Calculated properties

o-HfO2(100) on a-SiO2, Hf atom (bonded to 7 O at 2.03 to 2.24 Å; 6.3 Å into the orthorhombic HfO2 from the interface) in a stack / hybrid DFT (HSE06) (remark: one small model of the interface) / ground-state intrinsic atomic orbital (IAO) charge on the hafnium atom 1.56 e
cubic scandium(III) oxide, H interstitial defect, in its lowest form at each charge / DD-r2SCAN (remark: not checked against measurements) / (+/−) transition level above the valence band 4.30 eV / pressure coefficient of the (+1/-1) charge transition level with respect to the valence band edge 4 meV/GPa / pressure coefficient of E_C − ε(+1/-1) 4 meV/GPa